DFT results

Q: What does PBEsol+D3(BJ) give for LiCdHgGaTe4 (space group I-4)?
A: The average volume per atom is 31 Å³/atom.

Q: What does r2SCAN give for Ca3MgIn4 (space group P4/mmm)?
A: The average volume per atom is 27 Å³/atom.

Q: What does PET-OMat-S (machine-learned potential) give for Hf6Fe2CoN6 (space group Fmmm)?
A: The average volume per atom is 12 Å³/atom.

Q: What does SCAN+rVV10 give for Ag2HgBr4 (space group I-4)?
A: The average volume per atom is 30 Å³/atom.

Task: estimate the PBEsol result for In4GaNAs4 (space group I-4).
Answer: average volume per atom 24 Å³/atom

Task: estimate the r2SCAN result for SrRu2O6 (space group P63/mcm).
Answer: average volume per atom 14 Å³/atom

Task: estimate the PBEsol result for CsRbLi2Mo2O8 (space group P3).
Answer: average volume per atom 19 Å³/atom

Q: What does SevenNet-l3i5 (machine-learned potential) give for MgZnGeO4 (space group Imma)?
A: The average volume per atom is 11 Å³/atom.